First-principles data

Calculations on the band of the skeletal bend at N bonded to two C and Hf (mixed with the Hf-N stretch of N bonded to two C and Hf; rock of CH3 bonded to N; one mode per cell) at the reacting site after the step O-H* + HfCp(NMe2)3 → O-Hf(C5H5)(NMe2)2* + HNMe2 on hydroxylated (101) face of α-cristobalite SiO2 with 4.9 OH nm⁻² present as single silanols (cell area 1.6 nm²) with r2SCAN+rVV10 (remark: the product may have lower forms) yield a contrib. of named motion to band of 36 %. With r2SCAN+rVV10, we obtain for the band of the symmetric stretch of H bonded to B and Si (mixed with the antisymmetric stretch of H bonded to B and Si; one mode per cell) at the reacting site after the step B2H6(g) → BH3* + BH3(g) (at the two atoms of one dimer (bare Si and bare Si)) on Si(001)-(2×1) surface terminated with hydrogen except at the reaction site (cell area 2.4 nm²) (remark: the product may have lower forms) a contrib. of named motion to band of 64 %. With r2SCAN+rVV10, we obtain for the band of the torsion of OH bonded to Hf (one mode per cell) at the reacting site before the step O-H* + HfBr4 → O-HfBr3* + HBr on hydroxylated m-HfO2(-111) (2.3 terminal OH and 2.3 μ-OH per nm²) (cell area 1.3 nm²) a contrib. of named motion to band of 71 %. With r2SCAN+rVV10, we obtain for the band of the antisymmetric Si-N stretch of NH bonded to two Si (one mode per cell) on β-Si3N4(0001) with 6.0 OH and 6.0 NH per nm² (1.5 nm² cell) (remark: less sure, as it couples to atoms that were held) a contrib. of named motion to band of 55 %.